First-principles data

1. H2 on GaN(0001) with 75% of top Ga sites capped by OH and 25% by H2O, not dissociated, surface concentration 0.95E14 cm-2: r2SCAN+rVV10 (remark: the slab has an unscreened polarization field; the surface is metastable, as it has a lower form) closest nonbonded H···H contact between adsorbate and surface 2.20 Å, largest H-H bond length change upon adsorption 0.005 Å